crystal; symmetry; method; remark; result
tetragonal RhMoV2; #123; MS-B86bl; -; "density of states within about 0.2 eV of the Fermi level 1.125 states/eV per atom; mean Fermi velocity 3.024 10⁵ m/s"
monoclinic Sn2Cd2Mg2Se5S; #8; mBEEF; doubtful: it includes the strain energy of another functional's geometry; energy of mixing from MgCdSnS3 and MgCdSnSe3 in the P3m1 structure 1.666 meV/atom